DFT results

Task: estimate the PBE0-D3(BJ) result for the gas-phase reaction Hf(NMe2)4(PH3) → Hf(NMe2)4 + PH3.
Answer: Hf-P distance to the leaving ligand in the reactant 2.984 Å, total Wiberg-Mayer bond order to the leaving ligand 0.23, relaxed force constant of the bond that breaks 21 N/m, Bader charge on the leaving ligand in the reactant 0.01 e and electronic dissociation energy to unrelaxed fragments 45 kJ/mol